Simulation summary

Compound, System, Method, Remark, Bader charge of C (ground state) [e], "Bader charge of C (with the core hole, counting its charge) [e]", Adsorbate's gain of Bader electrons with the core hole (which overstates the charge transfer), Range of the initial-state C 1s shifts over the like atoms (highest less lowest) [eV]
α-cristobalite SiO₂(101) surface with 4.9 single silanol groups per nm², "C atom (in C7H20HfN3; bonded to 3 H and N; one of 3 alike) of the adsorbed product of the step O-Hf(NEtMe)3* + MeNH2 → O-Hf(NHMe)(NEtMe)2* + HNEtMe (earlier: Hf(NEtMe)4 binds at O-H and loses NEtMe as HNEtMe), θ = 0.61 nm⁻²", r2SCAN on r2SCAN+rVV10 geometries, the product may have lower forms, 0.38, -0.75, 0.09, 0.38